Computed values

YbRu3B2 (P6/mmm) by DFT (r2SCAN) -> mean atoms-in-molecules (AIM) basin volume for Yb 14.2 Å^3, mean atoms-in-molecules (AIM) basin volume for Ru 15.9 Å^3, mean atoms-in-molecules (AIM) basin volume for B 7.9 Å^3
Bi2Cu5B4O14 (P-1) by DFT (r2SCAN) -> mean atoms-in-molecules (AIM) basin volume for Bi 22.3 Å^3, mean atoms-in-molecules (AIM) basin volume for Cu 10.1 Å^3, mean atoms-in-molecules (AIM) basin volume for B 1.6 Å^3, mean atoms-in-molecules (AIM) basin volume for O 13.8 Å^3
Ca5AuZn4 (P4/mmm) by DFT (r2SCAN) -> mean atoms-in-molecules (AIM) basin volume for Ca 15.1 Å^3, mean atoms-in-molecules (AIM) basin volume for Au 34.9 Å^3, mean atoms-in-molecules (AIM) basin volume for Zn 32.9 Å^3
orthorhombic Au<sub>4</sub>Al (Cmmm, No. 65) by DFT (r2SCAN) -> mean atoms-in-molecules (AIM) basin volume for Au 21.3 Å^3, mean atoms-in-molecules (AIM) basin volume for Al 5.2 Å^3
cubic ZrIrZnAl (F-43m, No. 216) by DFT (r2SCAN) -> mean atoms-in-molecules (AIM) basin volume for Zr 12.9 Å^3, mean atoms-in-molecules (AIM) basin volume for Ir 28.0 Å^3, mean atoms-in-molecules (AIM) basin volume for Zn 14.7 Å^3, mean atoms-in-molecules (AIM) basin volume for Al 8.2 Å^3
Ti4SiN2 (Cmcm) by DFT (r2SCAN) -> mean atoms-in-molecules (AIM) basin volume for Ti 9.8 Å^3, mean atoms-in-molecules (AIM) basin volume for Si 21.7 Å^3, mean atoms-in-molecules (AIM) basin volume for N 11.8 Å^3
trigonal ordered Rb<sub>0.5</sub>Li<sub>0.5</sub>InI<sub>4</sub> (P-3, No. 147) by r²SCAN+rVV10 -> mean atoms-in-molecules (AIM) basin volume for Rb 35.0 Å^3, mean atoms-in-molecules (AIM) basin volume for Li 4.1 Å^3, mean atoms-in-molecules (AIM) basin volume for In 21.7 Å^3, mean atoms-in-molecules (AIM) basin volume for I 51.0 Å^3
cubic AgIn<sub>5</sub>S<sub>8</sub> (F-43m, No. 216) by DFT (r2SCAN) -> mean atoms-in-molecules (AIM) basin volume for Ag 22.6 Å^3, mean atoms-in-molecules (AIM) basin volume for In 16.2 Å^3, mean atoms-in-molecules (AIM) basin volume for S 27.3 Å^3
hexagonal YAl<sub>2</sub> (P6<sub>3</sub>/mmc, No. 194) by DFT (r2SCAN) -> mean atoms-in-molecules (AIM) basin volume for Y 17.1 Å^3, mean atoms-in-molecules (AIM) basin volume for Al 21.8 Å^3
orthorhombic Hg<sub>2</sub>GeSe (Pmn2<sub>1</sub>, No. 31) by r²SCAN+rVV10 -> mean atoms-in-molecules (AIM) basin volume for Hg 26.3 Å^3, mean atoms-in-molecules (AIM) basin volume for Ge 19.2 Å^3, mean atoms-in-molecules (AIM) basin volume for Se 27.8 Å^3
TiAl2 (Cmmm) by DFT (r2SCAN) -> mean atoms-in-molecules (AIM) basin volume for Ti 12.5 Å^3, mean atoms-in-molecules (AIM) basin volume for Al 17.3 Å^3
tetragonal Sr<sub>2</sub>Pd<sub>5</sub>Cu<sub>2</sub>Bi (P4/mbm, No. 127) by DFT (r2SCAN) -> mean atoms-in-molecules (AIM) basin volume for Sr 16.9 Å^3, mean atoms-in-molecules (AIM) basin volume for Pd 20.6 Å^3, mean atoms-in-molecules (AIM) basin volume for Cu 13.2 Å^3, mean atoms-in-molecules (AIM) basin volume for Bi 25.2 Å^3
tetragonal Ca<sub>2</sub>Pd<sub>4</sub>AlSn<sub>3</sub> (P-4m2, No. 115) by DFT (r2SCAN) -> mean atoms-in-molecules (AIM) basin volume for Ca 14.8 Å^3, mean atoms-in-molecules (AIM) basin volume for Pd 25.3 Å^3, mean atoms-in-molecules (AIM) basin volume for Al 11.9 Å^3, mean atoms-in-molecules (AIM) basin volume for Sn 23.8 Å^3
rhombohedral Ba<sub>2</sub>NiRhGa<sub>6</sub> (R-3m, No. 166) by DFT (r2SCAN) -> mean atoms-in-molecules (AIM) basin volume for Ba 26.9 Å^3, mean atoms-in-molecules (AIM) basin volume for Ni 17.4 Å^3, mean atoms-in-molecules (AIM) basin volume for Rh 21.8 Å^3, mean atoms-in-molecules (AIM) basin volume for Ga 20.2 Å^3
gamma-Nb<sub>5</sub>Si<sub>3</sub> by DFT (r2SCAN) -> mean atoms-in-molecules (AIM) basin volume for Nb 15.3 Å^3, mean atoms-in-molecules (AIM) basin volume for Si 17.8 Å^3
orthorhombic NH<sub>4</sub>LiSO<sub>4</sub> (Pna2<sub>1</sub>, No. 33) by DFT (r2SCAN) -> mean atoms-in-molecules (AIM) basin volume for Li 3.0 Å^3, mean atoms-in-molecules (AIM) basin volume for N 15.7 Å^3, mean atoms-in-molecules (AIM) basin volume for H 2.6 Å^3, mean atoms-in-molecules (AIM) basin volume for S 3.5 Å^3, mean atoms-in-molecules (AIM) basin volume for O 17.0 Å^3